Q: What does HSE12 give for the (100) surface of In2STe2 [Imm2] (6.5 Å film)?
A: The ionization potential (IP) is 6.4 eV.

Q: What does GGA-PBEsol give for the (100) surface of Cd5SSe4 [I-4m2] (8.5 Å film)?
A: The ionization potential (IP) is 5.7 eV.

Q: What does GGA-PBEsol give for the (11-20) surface of beryllium cadmium zinc sulfide BeCd2ZnS4 [R3m, rhombohedral] (9.6 Å thick)?
A: The ionization potential (IP) is 6.0 eV.

Q: What does HSE06+D3(BJ) give for a 2D slab of calcium mercury bromide Ca2HgBr6 [C2/m, monoclinic] (1L)?
A: The ionization potential (IP) is 7.9 eV.